compound	space group	case	method	softest optical mode frequency at q = 0 (negative if unstable) [cm⁻¹]	⟨ε_∞⟩	long-wavelength index of refraction (isotropic average)
LuFCl2	C2/c, #15	at 16 GPa	DFT (r2SCAN)	102.8	3.665	1.915
CaCu2SiTe4	I-42m	-	r2SCAN+D4	25.11	8.546	2.923